Computed values

formula  space group  system  functional  c-axis lattice thermal conductivity at 300 K from the Boltzmann transport equation with r2SCAN [W/m·K]
Y4N2Te3  Pnnm  temperature: 300  r²SCAN  3.78